Calculated properties

r²SCAN run on Cu₃Al (P6₃/mmc) finished: single-crystal elastic constant C11 = 223 GPa, single-crystal elastic constant C12 = 140 GPa, single-crystal elastic constant C13 = 89.3 GPa, single-crystal elastic constant C33 = 286 GPa, single-crystal elastic constant C44 = 54.4 GPa
r²SCAN run on Ca₈Mg₂Pt (C2/m) finished: formation energy per atom = -0.21 eV atom⁻¹
r2SCAN+U run on Cs2CoF4 (I4/mmm) finished: net magnetization = 0.00 Bohr magnetons per atom
HSE run on TaRuAs (F-43m) finished: calculated smallest valence-to-conduction band separation at the same k-point = 1.75 eV, calculated band gap with SOC = 1.32 eV, calculated minimum direct band gap with spin-orbit coupling = 1.70 eV
r2SCAN+SOC run on Rb₂Ca₂O₃ (P2₁/c) finished: spin-orbit-induced spin splitting in the valence band = 0.00 meV, coefficient α of the SOC-induced valence-band spin splitting = 0.00 eV Å, conduction-electron spin splitting = 0.00 meV, conduction band spin splitting parameter α_c = 0.00 eV Å
r²SCAN run on TlGeClF₆ (P1) finished: formation energy relative to the convex hull = 33 meV atom⁻¹, crystal binding energy relative to isolated atoms = 3.52 eV atom⁻¹, crystallographic density D_x = 5.37 g/cc, spin-orbit-corrected formation energy per atom = -2.118 eV atom⁻¹
r²SCAN run on LaRu2IrB2 (Cmmm) finished: Drude plasma frequency = 4.39 eV, v_F,rms = 4.38 ×10⁵ m/s, ρ_0λ product = 12.7 ×10⁻¹⁶ Ω m², smallest principal plasma frequency = 3.64 eV, ω_p,max = 5.59 eV, ρ × λ (best axis) = 8.37 ×10⁻¹⁶ Ω m²
HSE run on C₂₄H₁₄N₂ (P2₁) finished: calculated smallest valence-to-conduction band separation at the same k-point = 3.06 eV, calculated band gap with SOC = 2.96 eV